Calculated properties

| Crystal | Symmetry | Theory | Result | experiment |
|---|---|---|---|---|
| C14H8Cl2N4O2 | #12 | r²SCAN+rVV10 | electron density of states mass 3.3 m_e; effective density of conduction states at 300 K 1.5e+20 per cm³; distance to the next conduction band 0.03 eV; hole density of states mass 20 m_e; effective density of valence states at 300 K 2.2e+21 per cm³; distance to the next valence band 0.01 eV | - |
| Rb2TiSb2Se6 | #12 | r²SCAN+rVV10 | electron density of states mass 9.5 m_e; effective density of conduction states at 300 K 7.4e+20 per cm³; distance to the next conduction band 0.03 eV; hole mass 0.24 m_e; hole density of states mass 1.0 m_e; effective density of valence states at 300 K 2.6e+19 per cm³ | - |
| KCoCrF6 | #2 | r²SCAN+U | electron density of states mass 7.8 m_e; effective density of conduction states at 300 K 5.4e+20 per cm³; distance to the next conduction band of its spin 0.46 eV; distance to the conduction bottom of the other spin 0.00 eV; hole mass 25 m_e; hole density of states mass 18 m_e | - |
| LaTi11O20 | #2 | r²SCAN+U | electron density of states mass 11 m_e; effective density of conduction states at 300 K 8.7e+20 per cm³; distance to the next conduction band of its spin 0.05 eV; hole mass 23 m_e; hole density of states mass 9.5 m_e; effective density of valence states at 300 K 7.3e+20 per cm³ | - |
| C3H8N4O2 | #14 | r²SCAN+rVV10 | electron density of states mass 9.2 m_e; effective density of conduction states at 300 K 7e+20 per cm³; distance to the next conduction band 0.00 eV; hole mass 4.1 m_e; hole density of states mass 5.7 m_e; effective density of valence states at 300 K 3.4e+20 per cm³ | - |
| Nd2Ti2O5S2 | #139 | r²SCAN | electron density of states mass 2.1 m_e; effective density of conduction states at 300 K 7.4e+19 per cm³; distance to the next conduction band 0.02 eV; hole mass 0.70 m_e; hole density of states mass 2.4 m_e; effective density of valence states at 300 K 9.4e+19 per cm³ | - |
| Li2Ni3SbO8 | #148 | r²SCAN+U | electron density of states mass 8.9 m_e; effective density of conduction states at 300 K 6.7e+20 per cm³; distance to the next conduction band of its spin 0.00 eV; distance to the conduction bottom of the other spin 1.44 eV; hole mass 2.1 m_e; hole density of states mass 1.6 m_e | - |
| C15H12AgF3N4O3S | #2 | r²SCAN+rVV10 | electron density of states mass 5.3 m_e; effective density of conduction states at 300 K 3.1e+20 per cm³; distance to the next conduction band 0.04 eV; hole mass 9.1 m_e; hole density of states mass 12 m_e; effective density of valence states at 300 K 1e+21 per cm³ | - |
| zinc telluride | #186 | r²SCAN+rVV10 | electron density of states mass 0.12 m_e; effective density of conduction states at 300 K 1e+18 per cm³; distance to the next conduction band 0.20 eV; hole mass 0.76 m_e; hole density of states mass 1.2 m_e; effective density of valence states at 300 K 3.4e+19 per cm³ | ZnTe (F-43m): hole mass = 0.65 m_e (298 K) |
| Rb5UTe5 | #12 | r²SCAN+rVV10 | electron density of states mass 6.1 m_e; effective density of conduction states at 300 K 3.8e+20 per cm³; distance to the next conduction band of its spin 0.05 eV; hole mass 7.1 m_e; hole density of states mass 6.6 m_e; effective density of valence states at 300 K 4.3e+20 per cm³ | - |
| Sr2CoTcO6 | P-1 | r²SCAN+U | electron density of states mass 6.4 m_e; effective density of conduction states at 300 K 4.1e+20 per cm³; distance to the next conduction band of its spin 0.01 eV; hole mass 4.3 m_e; hole density of states mass 7.0 m_e; effective density of valence states at 300 K 4.6e+20 per cm³ | - |
| Sr2TeF2 | #139 | r²SCAN | electron density of states mass 1.6 m_e; effective density of conduction states at 300 K 5.3e+19 per cm³; distance to the next conduction band 0.58 eV; hole mass 0.65 m_e; hole density of states mass 5.2 m_e; effective density of valence states at 300 K 3e+20 per cm³ | - |
| NaLi3Np2S6 | C2/m | r²SCAN | electron density of states mass 14 m_e; effective density of conduction states at 300 K 1.4e+21 per cm³; distance to the next conduction band of its spin 0.07 eV; hole mass 3.3 m_e; hole density of states mass 3.5 m_e; effective density of valence states at 300 K 1.6e+20 per cm³ | - |
| RbCdVF6 | #74 | r²SCAN+U | electron density of states mass 24 m_e; effective density of conduction states at 300 K 2.9e+21 per cm³; distance to the next conduction band of its spin 0.00 eV; hole mass 7.4 m_e; hole density of states mass 7.8 m_e; effective density of valence states at 300 K 5.5e+20 per cm³ | - |
| K7LiSi8 | Pa-3 | r²SCAN | electron density of states mass 5.0 m_e; effective density of conduction states at 300 K 2.8e+20 per cm³; distance to the next conduction band 0.00 eV; hole mass 6.4 m_e; hole density of states mass 9.3 m_e; effective density of valence states at 300 K 7.1e+20 per cm³ | - |
| BaLu2S4 | Pnma | r²SCAN | electron density of states mass 0.54 m_e; effective density of conduction states at 300 K 9.9e+18 per cm³; distance to the next conduction band 0.34 eV; hole mass 0.90 m_e; hole density of states mass 1.3 m_e; effective density of valence states at 300 K 3.7e+19 per cm³ | - |
| potassium calcium carbonate fluoride | #187 | r²SCAN | electron density of states mass 0.62 m_e; effective density of conduction states at 300 K 1.2e+19 per cm³; distance to the next conduction band 1.53 eV; hole mass 1.6 m_e; hole density of states mass 4.4 m_e; effective density of valence states at 300 K 2.3e+20 per cm³ | - |
| nickel pyrovanadate | #14 | r²SCAN+U | electron density of states mass 7.0 m_e; effective density of conduction states at 300 K 4.7e+20 per cm³; distance to the next conduction band of its spin 0.00 eV; hole mass 6.9 m_e; hole density of states mass 6.1 m_e; effective density of valence states at 300 K 3.7e+20 per cm³ | - |
| Ca2MgO3 | #71 | r²SCAN | electron density of states mass 0.74 m_e; effective density of conduction states at 300 K 1.6e+19 per cm³; distance to the next conduction band 1.67 eV; hole mass 1.6 m_e; hole density of states mass 2.2 m_e; effective density of valence states at 300 K 7.9e+19 per cm³ | - |
| Cs3CeY2Te6 | #12 | r²SCAN+rVV10 | electron density of states mass 2.7 m_e; effective density of conduction states at 300 K 1.1e+20 per cm³; distance to the next conduction band of its spin 0.00 eV; distance to the conduction bottom of the other spin 0.05 eV; hole density of states mass 18 m_e; effective density of valence states at 300 K 1.9e+21 per cm³ | - |
| AgCuZrTe3 | #12 | r²SCAN+rVV10 | electron density of states mass 2.3 m_e; effective density of conduction states at 300 K 8.5e+19 per cm³; distance to the next conduction band 0.21 eV; hole mass 0.40 m_e; hole density of states mass 0.63 m_e; effective density of valence states at 300 K 1.2e+19 per cm³ | - |
| C17H17ClIN3O | Cc | r²SCAN+rVV10 | electron density of states mass 18 m_e; effective density of conduction states at 300 K 1.9e+21 per cm³; distance to the next conduction band 0.00 eV; hole mass 38 m_e; hole density of states mass 14 m_e; effective density of valence states at 300 K 1.4e+21 per cm³ | - |
| Na3YNp2Se6 | #12 | r²SCAN+rVV10 | electron density of states mass 0.74 m_e; effective density of conduction states at 300 K 1.6e+19 per cm³; distance to the next conduction band of its spin 0.29 eV; distance to the conduction bottom of the other spin 0.38 eV; hole mass 1.3 m_e; hole density of states mass 0.92 m_e | - |
| K2VBr4F2 | #139 | r²SCAN+U+rVV10 | electron density of states mass 11 m_e; effective density of conduction states at 300 K 9.7e+20 per cm³; distance to the next conduction band of its spin 0.00 eV; hole mass 1.1 m_e; hole density of states mass 1.6 m_e; effective density of valence states at 300 K 5e+19 per cm³ | - |
| SrCuPuS3 | #63 | r²SCAN | electron density of states mass 5.3 m_e; effective density of conduction states at 300 K 3.1e+20 per cm³; distance to the next conduction band of its spin 0.04 eV; distance to the conduction bottom of the other spin 0.62 eV; hole mass 1.0 m_e; hole density of states mass 1.0 m_e | - |
| C16H13N3O5S | #2 | r²SCAN+rVV10 | electron density of states mass 5.5 m_e; effective density of conduction states at 300 K 3.2e+20 per cm³; distance to the next conduction band 0.00 eV; hole density of states mass 15 m_e; effective density of valence states at 300 K 1.5e+21 per cm³; distance to the next valence band 0.00 eV | - |
| ScOsH5 | Cmcm | r²SCAN | electron density of states mass 2.9 m_e; effective density of conduction states at 300 K 1.2e+20 per cm³; distance to the next conduction band 0.24 eV; hole mass 1.2 m_e; hole density of states mass 6.6 m_e; effective density of valence states at 300 K 4.3e+20 per cm³ | - |
| Rb2KGdCl6 | #225 | r²SCAN+rVV10 | electron density of states mass 23 m_e; effective density of conduction states at 300 K 2.8e+21 per cm³; distance to the next conduction band of its spin 0.06 eV; distance to the conduction bottom of the other spin 0.81 eV; hole mass 3.0 m_e; hole density of states mass 10 m_e | - |
| C9H16O5 | #4 | r²SCAN+rVV10 | electron density of states mass 3.1 m_e; effective density of conduction states at 300 K 1.4e+20 per cm³; distance to the next conduction band 0.21 eV; hole mass 17 m_e; hole density of states mass 16 m_e; effective density of valence states at 300 K 1.6e+21 per cm³ | - |
| Hf(AsO4)F | #12 | r²SCAN | electron density of states mass 1.7 m_e; effective density of conduction states at 300 K 5.4e+19 per cm³; distance to the next conduction band 0.35 eV; hole mass 7.1 m_e; hole density of states mass 16 m_e; effective density of valence states at 300 K 1.6e+21 per cm³ | - |
| Ba2CaSb2 | #72 | r²SCAN+rVV10 | electron density of states mass 0.39 m_e; effective density of conduction states at 300 K 6e+18 per cm³; distance to the next conduction band 0.09 eV; hole mass 0.39 m_e; hole density of states mass 0.51 m_e; effective density of valence states at 300 K 9.2e+18 per cm³ | - |
| Co2(PO4)Cl | #15 | r²SCAN+U | electron density of states mass 16 m_e; effective density of conduction states at 300 K 1.7e+21 per cm³; distance to the next conduction band of its spin 0.00 eV; distance to the conduction bottom of the other spin 0.06 eV; hole mass 5.3 m_e; hole density of states mass 3.2 m_e | - |